First-principles data

| formula | system | method | remark | lower bound on log₁₀ of the uptake rate on H-passivated SiGe relative to that on SiOCH (T = 150 °C) | log10 uptake rate ratio (H-terminated SiGe over SiOCH, 150 °C, upper bound) |
|---|---|---|---|---|---|
| Si0.5Ge0.5(100)-(2×1), with one H on each dimer atom versus methylated amorphous SiO2 (a model of SiOCH), with 2.8 Si-CH3 and 1.4 OH per nm² | initial uptake of bis(ethylcyclopentadienyl)ruthenium with no inhibitor, precursor at 10 Pa | transition-state theory on HSE06-D3(BJ)//r2SCAN+rVV10 (no better than guessing on published processes) | r2SCAN+rVV10 missed its lab check on sticking probabilities; first steps on ideal surfaces, not a film's selectivity; one patch of a glass that a learned potential made; the limits are for a further step that takes 1 s or no time; the slab may have a lower form; this approach missed its lab check on selectivity; uptake on SiOCH may be too high | -0.8 | 2.5 |